Simulation summary

| Crystal | System | Functional | Remark | Result |
|---|---|---|---|---|
| amorphous HfO2 film surface with an areal OH density of 6.7/nm² | reaction Hf(NMe2)4 → HfC8H24N4(H)* (in which the surface's O-H bond parts, with what it took from the surface in brackets; Hf(NMe2)4 = tetrakis(dimethylamido)hafnium) at a full inhibitor layer of isopropanol (bound by iPrOH + OH* → C3H7O* + H2O; 5.0 per nm²), less one molecule per cell,, surface cell area 1.19 nm², p = 10 Pa | transition-state theory on ωB97M-V//r2SCAN+rVV10 | not checked against measurements; one patch of a glass that a learned potential made; with estimated vibrations | Arrhenius Ea of the reaction from the adsorbed state at 250 °C 1.03 eV; decadic logarithm of the rate coefficient in s⁻¹ for reaction out of the adsorbed state at 250 °C 0.0; log10(forward TOF / s⁻¹) at 250 °C, without the back reaction -10.2 |
| bare TiN(100) | reaction [C4H9S]* + NiCp2 → C5H5* + [C4H9S]Ni(C5H5) (NiCp2 = bis(cyclopentadienyl)nickel) at a full inhibitor layer of butanethiol (bound by BuSH → C4H9S* + ½ H2; 5.6 per nm²), 1.78 nm² cell, gas at 10 Pa | transition-state theory on rev-vdW-DF2//r2SCAN+rVV10 | not checked against measurements; from a constrained structure, not a true saddle; the reference layer relaxed to a lower form; with estimated vibrations | Arrhenius Ea of the reaction from the adsorbed state at 250 °C 5.53 eV; decadic logarithm of the rate coefficient in s⁻¹ for reaction out of the adsorbed state at 250 °C -40.3; log10 γ (γ = reaction probability per collision) at 250 °C -54.7 |